Calculated properties

crystal & case & method & remark & mean initial-state O 1s binding-energy shift (relative to the same atoms without the defect) [eV] \\
\hline
amorphous phase of InGaZnO4 (3 K/ps quench) & 16 O atoms (those within 4 Å of the defect) at an O vacancy holding one H (charge -1; as H on metal; the missing O was bonded to 1 In, 1 Ga and 2 Zn; nearest metals Zn at 1.6 Å, Zn at 1.9 Å, Ga at 2.2 Å, In at 2.6 Å and Ga at 3.0 Å) & DFT-r2SCAN & not checked against measurements; a learned potential made the glass; metals trap two of the electrons, and in HSE06 such forms are almost never as stable as charge +1; without the cell's charged background, about 0.2 eV higher per unit of positive charge & 0.04 \\